Computed values

Formula, Space group, Case, Functional, Average volume per atom [Å^3/atom]
Ba2BiTaO6, R-3, at 6 GPa, r2SCAN, 15.2